First-principles data

YFe6Si6 in P6/mmm, (10-11) surface, 3.7 Å film; DFT-r2SCAN; magnetic moment: 1.20 Bohr magnetons per atom
Co4Pd in P-3m1, (10-11) surface plane, slab thickness = 8.8 Å; DFT-PBEsol; magnetic moment: 1.46 Bohr magnetons per atom
CuNbPt, film with its surfaces parallel to the (11-20) planes, thickness ≈ 9 Å, Mn substituted for the outermost Cu; DFT-r2SCAN; magnetic moment: 0.55 Bohr magnetons per atom
Cr2O6Te, film with its surfaces parallel to the (001) planes, thickness ≈ 9 Å, Se substituted for the outermost O; DFT-HSE06; magnetic moment: 0.70 Bohr magnetons per atom
GeMn6V5 in Cmmm, (010) surface plane, slab thickness = 12.0 Å; r2SCAN+rVV10 (remark: doubtful); magnetic moment: 0.53 Bohr magnetons per atom
NaNiO2 in P21/c, (010) surface plane, slab thickness = 4.5 Å; DFT-HSE06; magnetic moment: 0.25 Bohr magnetons per atom
AgAl4Co2 in R3m, (11-20) surface plane, slab thickness = 4.2 Å; WC; magnetic moment: 0.36 Bohr magnetons per atom
VPd in Pnma, (110) surface, 9.8 Å film; DFT-PBEsol (remark: doubtful); magnetic moment: 0.10 Bohr magnetons per atom
Sn2NiF6 in P-3, sheet, 1 layer; LDA+U; magnetic moment: 0.22 Bohr magnetons per atom
MoO5V in P4/n; DFT-PBEsol (remark: doubtful); magnetic moment: 0.09 Bohr magnetons per atom
FePd4 in I4/m; OFR2; magnetic moment: 0.90 Bohr magnetons per atom
Al4Co2NiRu in P4/mmm; DFT-r2SCAN; magnetic moment: 0.11 Bohr magnetons per atom
rutile O2V, (100) surface plane, slab thickness = 4.5 Å; DFT-r2SCAN; magnetic moment: 0.33 Bohr magnetons per atom
Co2NiRu in R3m, (11-20) surface plane, slab thickness = 6.3 Å; DFT-HSE06 (remark: doubtful: the run may have ended in a false, metastable or unconverged electronic or spin state); magnetic moment: 1.51 Bohr magnetons per atom
O6PbRuTe in P312; DFT-PBEsol; magnetic moment: 0.22 Bohr magnetons per atom
AlCCrTa in P-6m2, (11-20) surface plane, slab thickness = 6.0 Å; DFT-HSE06; magnetic moment: 0.63 Bohr magnetons per atom
HoIS in Pmmn, 2D form, 1 monolayer; BLYP+U+D3(BJ); magnetic moment: 1.33 Bohr magnetons per atom
AlCo4 in C2/m; vdW-DF; magnetic moment: 1.08 Bohr magnetons per atom
FeRh2Al3 in P4/mmm, (110) surface, 4.1 Å film; PBEsol+SOC; magnetic moment: 0.38 Bohr magnetons per atom
B2 AlDy, (110) surface plane, slab thickness = 10.1 Å; PBEsol+U (remark: doubtful: the cells may be in different spin or electronic states, so their differences needn't come from the stated change); magnetic moment: 2.58 Bohr magnetons per atom
Hf3InTi2, film with its surfaces parallel to the (010) planes, ~13 Å thick ({110} of the parent tetragonal lattice), outermost Ti replaced by Zr; DFT-PBEsol; magnetic moment: 0.09 Bohr magnetons per atom
O8Ti3W in Immm, (001) surface plane, slab thickness = 10.0 Å; DFT-PBEsol; magnetic moment: 0.08 Bohr magnetons per atom
GdPd2Si in Pnma, (100) surface plane, slab thickness = 7.3 Å; HISS; magnetic moment: 1.90 Bohr magnetons per atom
Ba2LiO6Ru in Fm-3m, (110) surface plane, slab thickness = 8.5 Å; DFT-r2SCAN; magnetic moment: 0.10 Bohr magnetons per atom
FeMnS2 in P-4m2; rVV10 (remark: doubtful); magnetic moment: 0.24 Bohr magnetons per atom
Co5MoPt6 in Immm; DFT-PBEsol; magnetic moment: 0.75 Bohr magnetons per atom
BiCeOS2 in P4/nmm, (101) surface plane, slab thickness = 7.8 Å; DFT-PBEsol; magnetic moment: 0.12 Bohr magnetons per atom
FeRhCu2 in I-4m2; DFT-PBEsol; magnetic moment: 0.88 Bohr magnetons per atom
FeNiTi4 in Cmmm, (010) surface plane, slab thickness = 14.3 Å; r2SCAN+rVV10 (remark: doubtful); magnetic moment: 0.31 Bohr magnetons per atom
NiPd2Rh7 in C2; HSEsol; magnetic moment: 1.15 Bohr magnetons per atom
GeO8SiU2 in I-4; DFT-r2SCAN; magnetic moment: 0.33 Bohr magnetons per atom
Ni4Pd3Pt in I4/mmm, (100) surface plane, slab thickness = 5.7 Å; DFT-r2SCAN; magnetic moment: 0.72 Bohr magnetons per atom